DFT results

crystal, space group, case, theory, remark, change in the rigid work of separation per C atom (from the pure crystal's) [eV], peak traction (in rigid separation) [GPa], relative change in the peak traction (from the pure crystal's) [%]
MoSi2, "I4/mmm, tetragonal", "cleavage fracture along a (001) sheet of C_i defects, C11b structure, 2.44 C per nm² or 1 per 4 primitive cells of the plane, neutral cell, cut between atomic planes 1.33 Å apart, with Si outermost on both sides", r2SCAN meta-GGA, not checked against measurements, -2.93, 30.4, -14.0